We ran binary-encounter-Bethe (BEB) theory on G0W0 levels//ωB97X-D3(BJ) on gaseous AlFCl2 (name: dichlorofluoroaluminium) (remark: this method missed its lab check) and found that its peak electron-impact TICS is 9.76 Å².
When interstitial molybdenum in monoclinic Al₇BN₈ (space group #8) (an ordered alloy) is calculated with hybrid DFT (HSE06) (remark: a lower state may be missing; less sure for a partly filled d or f shell; a charge may not be stable; the host's gap may be too narrow; this method missed its lab check), the ε(+4/+3) − E_v is 1.14 eV, the E_c − ε(+4/+3) is 3.91 eV, the ε(+3/+2) − E_v is 1.31 eV and the E_c − ε(+3/+2) is 3.74 eV.
When potassium incorporated on the silicon sublattice in β-Si₃N₄ (space group #176) is calculated with hybrid DFT (HSE06), the nearest-neighbour K–N distance, charge state +1 is 2.51 angstrom, the magnitude of the K displacement from its lattice site for defect charge +1 is 2.40 angstrom, the nearest-neighbour K–N distance, charge state 0 is 2.50 angstrom, the magnitude of the K displacement from its lattice site for defect charge 0 is 2.37 angstrom, the nearest-neighbour K–N distance, charge state -1 is 2.45 angstrom and the magnitude of the K displacement from its lattice site for defect charge -1 is 2.39 angstrom.
We ran HSE06 ΔSCF on r2SCAN+rVV10 geometries on a C atom (in C6H6N; bonded to H and 2 C; C-C 1.38 to 1.40 Å; one of 2 alike) of the adsorbed product of the step OH* + aniline → NHPh* + H2O on hydroxylated bixbyite Y2O3(111), with 3.1 bridging OH per nm² (coverage 0.52 per nm²) (remark: not checked against measurements; the product may have lower forms) and found that its core-level C 1s binding-energy shift (relative to C bonded to H and 2 C in gaseous aniline, C-C 1.39 to 1.40 Å) is -0.85 eV.
We ran DFT (r2SCAN) on rhenium incorporated on the aluminum sublattice in rhombohedral perovskite LaAlO₃ (remark: the spin is unsure) and found that its number of singly occupied orbitals in the +4 charge state is 0.0, its number of singly occupied orbitals in the +3 charge state is 1, its number of singly occupied orbitals in the +2 charge state is 2, its number of singly occupied orbitals in the +1 charge state is 3, its number of singly occupied orbitals in the 0 charge state is 2 and its number of singly occupied orbitals in the -1 charge state is 1.
When polar o-Hf₀.₇₅Zr₀.₂₅O₂ with 6.25% of the cations replaced by Ca and 3.12% of the O sites left vacant as compensation (stress-free, one quasi-random Hf23Zr7Ca2O62 cell, single domain, axis 1 the long one and 3 along the polarization as counted from fluorite) is calculated with DFT-PBEsol (remark: not checked against measurements), the piezoelectric stress coefficient e33 is -1.12 C/m2, the piezoelectric stress coefficient e31 is -1.00 C/m2, the piezoelectric stress coefficient e32 is -1.40 C/m2, the piezoelectric stress coefficient e15 is -0.16 C/m2 and the piezoelectric stress coefficient e24 is 0.60 C/m2.
When the reaction Hf-O + H2 → Hf-H + H-O of one molecule with one Hf-O bond in amorphous HfAl2O5 (at one 2.07 Å bond picked for a low product, with the attacked Hf bonded to 7 O, and the leaving O to 2 Al and 1 Hf at angles of 103° and 104° to the bond, with the molecule beside it, before it reacts) is calculated with r2SCAN+rVV10 (remark: a learned potential made the glass), the r(Hf_attacked–O_leaving) is 2.07 angstrom, the d(Hf–H) between the attacked atom and the attacking atom from the molecule is 2.88 angstrom, the distance between the molecule's attacking and transferred hydrogen atoms is 0.74 angstrom and the interatomic distance between the departing O and the migrating H is 2.22 angstrom.
When beryllium incorporated on the titanium sublattice in hexagonal Ti₅Si₃ (space group #193) (the lowest of the inequivalent sites, rich limits set by the pure elements or spontaneous vacancies, ignoring other compounds) is calculated with RPBE on r2SCAN geometries (remark: not checked against measurements), the solution energy of Be under Ti-rich conditions, relative to bulk Be is 1.71 eV and the solution energy of Be under Si-rich conditions, relative to bulk Be is 0.50 eV.
We ran r2SCAN+rVV10 on interstitial argon in monoclinic As₂Se₃ (space group #14) (remark: the guest may have taken a host atom's site) and found that its nearest-neighbour Ar–Se distance, charge state +2 is 3.27 angstrom.
When an O atom (bonded to 4 Zn; 2.94 Å from the defect) at interstitial H (charge -1; as a hydroxyl; nearest metals Zn at 2.3 Å, Zn at 2.3 Å, Ga at 2.4 Å, Zn at 2.4 Å and Zn at 2.6 Å) in amorphous gallium zinc oxide with an atomic Ga:Zn ratio of 1:5 is calculated with DFT (r2SCAN) (remark: not checked against measurements; a learned potential made the glass; it may ionize in a larger cell; metals trap two of the electrons, and in HSE06 such forms are almost never as stable as charge +1; without the cell's charged background, about 0.2 eV higher per unit of positive charge; with the core hole its sign may differ), the initial-state O 1s binding energy relative to the average for oxygen in the defect-free film is 0.32 eV and the initial-state contribution to the O 1s binding energy shift, referenced to the same atom with no defect present is -0.22 eV.
When interstitial aluminum in cubic Dy₂O₃ (in the growth that favours it most, with chemical potentials relative to the elements of -0.28 eV for Al) is calculated with r2SCAN with HSE06 band edges (remark: a lower state may be missing; an unsure finite-size correction; the guest's 4f shell is frozen; not checked against measurements), the ΔH_f (E_F = E_VBM + E_g/2) is -0.70 eV.
We ran LC-ωPBE-D3(BJ)/SMD//B3LYP-D4 on the aqueous cleavage of the Si-Si bond of Si(OH)₂-Si on an edge of a ten-atom silicon cage capped with H, as on a (100) face (a cluster model of silicon), by OH⁻ with N(CH₃)₄⁺ (3 further explicit waters, etchant at 1 mol/L, its parts already together, associative path) (remark: this method missed its lab check) and found that its Gibbs free energy barrier at 25 °C (largest rise from the reactants or any preceding minimum) is 57.6 kJ/mol and its base-10 logarithm of the per-bond Eyring rate in s⁻¹ at 25 °C and a pre-associated etchant concentration of 1 mol L⁻¹ is 2.7.
We ran optB88-vdW on rev-vdW-DF2 geometries on an ordered monolayer of the sulfonic acid C8H18O3S (R-SO3H → RSO3* + ½ H2, R = octyl) on clean Ta(110) single-crystal surface (5.21 molecules per nm², 2 per cell) (remark: not checked against measurements) and found that its energy of reaction per attached molecule starting from the unfunctionalised substrate and the gas (negative if downhill) is -3.41 eV.
We ran DFT (r2SCAN) on the carbon-titanium pair (C_{O}–Ti_{Zr}) in monoclinic ZrO₂ (charge -2, on the O site with 4 Zr at 2.15 to 2.27 Å) (remark: such values missed their lab check) and found that its initial-state O 1s BE shift vs. pristine bulk (one atom at 3.2 Å from the defect center, lower-valued of 2 distinct environments there) is -0.74 eV, its initial-state ΔE_B(O 1s) w.r.t. perfect crystal (one atom at r = 3.2 Å from defect center, higher-valued of 2 site types at this r) is -0.68 eV, its O 1s E_B(defective) − E_B(pristine) in the initial-state picture for an atom 3.4 Å from the defect centre is -0.32 eV and its O 1s E_B(defective) − E_B(pristine) in the initial-state picture for an atom 3.5 Å from the defect centre is -0.39 eV.
We ran LAK on r2SCAN geometries on an O atom (bonded to 3 In and 1 Ga; 2.90 Å from the defect) at interstitial H (charge -1; as H on metal; nearest metals In at 1.8 Å, Ga at 1.9 Å, Ga at 2.3 Å, In at 2.6 Å and Ga at 3.7 Å) in In-Ga-Zn oxide (amorphous, 3:2:1 metal atomic ratio) (remark: such values missed their lab check; a learned potential made the glass; usually not the lowest form at this charge; includes a lasting rearrangement of the glass) and found that its ¹⁷O C_Q is 3.15 MHz.
When potassium incorporated on the yttrium sublattice in rhombohedral YOF (space group #166) is calculated with DD-RSH-CAM, the ZPL energy for electron capture by the -1 charge state is 5.45 eV, the relaxation energy for electron capture in charge state -1 is 1.69 eV, the mean phonon energy ħω for electron capture at q = -1 is 43 meV, the lower-bound estimate of the Huang–Rhys parameter S for electron trapping in charge state -1 is 39.3, the classical NMP barrier (e⁻ capture, initial charge state -1) is 2.09 eV and the free-to-bound emission peak (radiative electron capture, initial q = -1) is 3.76 eV.
When the reaction SiCl3N(C(CH3)(NCH3))(CH3)* → SiCl2N(C(CH3)(NCH3))(CH3)* + Cl* on Co/Si-terminated CoSi2(110) is calculated with harmonic transition-state theory on r2SCAN+rVV10//rev-vdW-DF2 (remark: the same calculation in rev-vdW-DF2 missed its lab check on barriers; a lower, chelated state may have been missed; the saddle is mainly another motion than the bond's breaking), the decadic logarithm of the forward rate coefficient in s⁻¹ at 200 °C is 8.1, the decadic logarithm of the forward rate coefficient in s⁻¹ at 300 °C is 8.6 and the decadic logarithm of the forward rate coefficient in s⁻¹ at 400 °C is 9.1.
When Si nitride Si-N bond cleavage by OH⁻ (Si(NH₂)₂(OH)-NHSiH₃ cluster, aqueous phase) (6 further explicit waters, etchant at 1 mol/L, associative path) is calculated with PBE0-D3(BJ)/SMD//B3LYP-D4 (remark: this method missed its lab check; the change with temperature is unreliable; ωB97M-V's Si-N barriers are far below those from measured etch rates), the log10(k_Eyring/s⁻¹) per bond at 80 °C with 1 mol/L etchant is 3.4.
When an excess Mo atom in non-crystalline Na₂Si₂O₅ (charge +2, mean over cells) is calculated with DFT (r2SCAN) (remark: a learned potential made the glass), the Bader charge of Mo at the transition state of migration is 1.38 e, the total magnetization at the diffusion saddle point is 4 μ_B, the distance between Mo and the closest neighboring atom in the activated state of migration is 2.02 angstrom and the saddle-point strain energy of the amorphous network during migration is 4.66 eV.
When In on C's site in W2C (space group P-31m) (the lowest of the inequivalent sites, rich limits set by the pure elements or spontaneous vacancies, ignoring other compounds) is calculated with RPBE on r2SCAN geometries (remark: not checked against measurements), the solution energy of In under W-rich conditions, relative to bulk In is 7.46 eV and the solution energy of In under C-rich conditions, relative to bulk In is 7.56 eV.
When the removal of one surface atom as GeO(g) on H-terminated Si₀.₅Ge₀.₅(100)-(2×1) (one H per dimer atom) after adsorption of 6.5 O atoms/nm² (1.23 nm² cell) is calculated with HSE06//r2SCAN+rVV10 (remark: not checked against measurements; a rebuilt layer, which a real surface needn't reach; an upper bound; one random arrangement of the alloy), the energy cost of removal at the easiest site found, with any ligands abstracted from the surface is 5.14 eV.
We ran r2SCAN on r2SCAN+rVV10 geometries on a surface Hf atom (bonded to 5 F and O, and to O of the adsorbate; 1.8 Å below the adsorbate-free surface's top heavy atom) beside intact adsorbed H2O2 on amorphous HfO₂ with 6.7 F atoms/nm² (coverage 0.84 per nm²) (remark: one small patch, and a learned potential made the glass; the surface is metastable, as it has a lower form; a bond of the surface opens) and found that its net Bader charge of the hafnium atom in the ground state is 2.75 e and its final-state partial charge on Hf from Bader analysis, including the charge of the core hole is 2.95 e.
When an O atom (bonded to 2 In and 1 Ga at 1.81 to 2.14 Å) in In-Ga-Zn oxide (amorphous, 1:3:6 metal atomic ratio) (defect-free, quenched sample 8) is calculated with r2SCAN with semicore states (remark: such values missed their lab check; a learned potential made the glass), the ¹⁷O C_Q is 3.94 MHz.
We ran hybrid DFT (HSE06) on a mercury substitutional in Ge (at the measured lattice, charge 0, spin 1, about C3v symmetry, nucleus: Ge with 3 Ge at 2.42 to 2.44 Å and 1 Hg at 2.57 Å, 2.57 Å from the atom with the most spin, mean of 3 alike) (remark: the ground state is unsure; probably depends on the cell's size; sensitive to the k-mesh) and found that its spin density integrated over the atom's Voronoi cell is 0.190 electrons, its N_s↑ − N_s↓ in the atom's PAW sphere is 0.009 electrons, its N_p↑ − N_p↓ in the atom's PAW sphere is 0.103 electrons and its d-projected spin magnetization within the atom's PAW sphere is 0.003 electrons.
When an ordered monolayer of the thiol C11H24S (R-SH → RS* + ½ H2, R = undecyl) on clean Ni(111) single-crystal surface (4.81 molecules per nm², 1 per cell) is calculated with rev-vdW-DF2 (remark: not checked against measurements; uncertain by about 0.2 μB), the adsorption-induced change in the spin magnetic moment of the ferromagnetic slab is -0.5 μB per molecule.
We ran optB88-vdW//rev-vdW-DF2 on the reaction CH3CCH3* → CH3CCH2* + H* on Al-terminated Ni2Al3(10-11) (remark: the same calculation in rev-vdW-DF2 missed its lab check) and found that its reaction barrier measured from the adsorbed reactant is 1.06 eV.
We ran ωB97M-V/SMD//B3LYP-D4 on the aqueous cleavage of the Zn-O bond of Zn(OH)(H2O)2-OZn(OH)(H2O)2 (a cluster model of an oxide of In, Ga, Zn or Sn, such as IGZO or ITO) by water (helped by NH3) (3 further explicit waters, etchant at 1 mol/L, hydrolysis) (remark: this method missed its lab check; the change with temperature is unreliable; the metal has fewer neighbors than in many solids, so may react far more easily than its film; the metal may hold too few waters; ωB97M-V's barriers on metals are below measured ones; forms with a further bridge, which can be much lower, were left out) and found that its Δ‡G at 80 °C (greatest increase from the reactants or any preceding local minimum, counting those off the path) is 57.5 kJ/mol and its log10(k_Eyring/s⁻¹) per bond at 80 °C with 1 mol/L etchant is 4.4.
We ran DFT (r2SCAN) on a missing oxygen atom near the interface of o-Hf₀.₅Zr₀.₅O₂(100) on a-Al₂O₃ (3.9 Å into the amorphous Al2O3 from interface 2, at a site bonded to 3 Al, Fermi level at the VBM of orthorhombic Hf0.5Zr0.5O2, against O2 molecules) (remark: one site in one model; a nearby site is lower; a lower state of another sort isn't counted; includes a wider rearrangement of the stack; not converged with the cell's size; a lower structure may be missing; not checked against measurements) and found that its defect formation energy in charge state +2 is -0.10 eV.
When Al(CH₃)F₂* dissociation into AlF₂* and CH₃* on Pt(111) is calculated with optB88-vdW//rev-vdW-DF2 (remark: this method puts whole depositions too far uphill; a bond is so stretched that an adsorbate may be little more than its pieces), the ΔE_rxn (species adsorbed separately) is -0.36 eV.
We ran HSE06+D3(BJ) on a V_O–H complex near the a-HfO₂/1L-MoS₂ interface (1.1 Å into the amorphous HfO2 from interface 1) (remark: one site in one model; shallow levels aren't counted; the passivant doesn't stay bonded at the defect; includes a wider rearrangement of the stack) and found that its stable charge state across the band gap of monolayer MoS₂ is 3 e.
When hydrogen incorporated on the arsenic sublattice in InAs (neutral, H relaxed off the site, like an interstitial beside a vacancy) is calculated with DFT-PBEsol (remark: from a small supercell, whose images affect the defect strongly; the host's gap nearly or wholly closes in this functional; rough, as a distortion around the defect is nearly unstable), the H–In stretching force constant for the 2 nearest In atoms among the neighbors of H and of its initial site is 1.1 eV/Å² and the H–In stretching force constant for the 3rd to 4th nearest In among the neighbors of H and of its initial site is 0.0 eV/Å².
When the gas-phase dissociative ionization e⁻ + Ti(NMe2)3(OSiH3) → Ti(NMe2)3 + SiH3O⁺ (rearranged) + 2 e⁻ is calculated with ωB97M-V//ωB97X-D3(BJ) (remark: not checked against measurements), the minimum energy thermochemically required for the reaction at 0 K is 11.37 eV.